Simulation summary

formula, space group, system, method, remark, result
"aniline adsorbed on bare Ge(111), with adatoms and rest atoms (2×2)", -, 0.60 intact molecules per nm², RPBE-D3//r²SCAN+rVV10, the same calculation in r2SCAN+rVV10 missed its lab check; a bond of the surface opens, adsorption energy (negative if bound) -0.62 eV
gas-phase proton-transfer reaction Ta(CH₃O)₂F₃ + CH₃OH → Ta(CH₃O)₃F₂ + HF, -, -, collision-limit rate theory on CCSD(T)//ωB97X-D3(BJ), "the same calculation in ωB97M-V missed its lab check on rates; no saddle was found, and the real rate may be far lower", "log10 of an upper bound on the rate constant in cm³ molecule⁻¹ s⁻¹ (100 °C, high-pressure limit) -13.4; log10 of an upper bound on the rate constant in cm³ molecule⁻¹ s⁻¹ (200 °C, high-pressure limit) -12.8; log10 of an upper bound on the rate constant in cm³ molecule⁻¹ s⁻¹ (300 °C, high-pressure limit) -12.4; log10 of an upper bound on the rate constant in cm³ molecule⁻¹ s⁻¹ (400 °C, high-pressure limit) -12.1"
Ru(101̄0) with 1.1×10¹⁴ cm⁻² Cl adsorbed on the terrace, -, "etch step *RuCl3 + *Cl → RuCl4(g) (the Ru is an adatom, and takes Cl from the terrace), lateral cell area of 0.92 nm²", transition-state theory on RPBE//r²SCAN+rVV10, not checked against measurements; its electronic state is in doubt; r2SCAN+rVV10's magnetism here may be an artefact; the products lie above the transition state, log10 of the rate constant of crossing the barrier in s⁻¹ (25 °C) 3.5; log10 of the rate constant of crossing the barrier in s⁻¹ (250 °C) 7.4; log10 of the rate constant of crossing the barrier in s⁻¹ (600 °C) 9.5
gaseous Si(SiMe3)Cl2, -, name: dichloro(trimethylsilyl)silicon, binary-encounter-Bethe (BEB) theory on G0W0 levels//ωB97X-D3(BJ), not checked against measurements, electron energy at the peak of the ionization cross section 66 eV
bulk crystalline NiF₂, P42/mnm, etch reaction NiF2(s) + 2 NH3(g) → NiF2(NH3)2(g), r²SCAN+rVV10, a structure isn't fully relaxed; another spin state is close in energy, overall reaction energy per atom removed 1.04 eV
AlAs, F4̄3m, "under equibiaxial tensile strain in the (111) plane, relaxed along the normal", r²SCAN, -, mean in-plane true stress (at 24% biaxial strain) 14.4 GPa; mean in-plane true stress (at 26% biaxial strain) 14.1 GPa
SiH₃ adsorbed on silicon-terminated RhSi(011) with the MnP structure (lattice axes b < a < c) and a precoverage of 8.8 Cl per nm², -, simulation cell of 1.58 nm² in the surface plane, RPBE//rev-vdW-DF2, the same calculation in rev-vdW-DF2 missed its lab check on clean surfaces, formation energy (against SiH4(g) and H2(g)) 0.11 eV
ZrN, Fm3̄m, "isolated [100] nanowire with a diameter of 1.03 nm, made, wire stoichiometry Zr₁₆N₁₆, 32 atoms in the 1D unit cell, temperature 300 K, axial current flow", PBEsol + non-self-consistent spin-orbit coupling on rescaled r²SCAN geometries, not checked against measurements, ballistic conductance 10.4 G₀; ballistic conductance per cross-sectional area 0.977 ×10¹⁵ S/m²; ratio to the bulk's ballistic conductance per area 0.928; ratio to the bulk's conductivity (at the same constant relaxation time) 0.553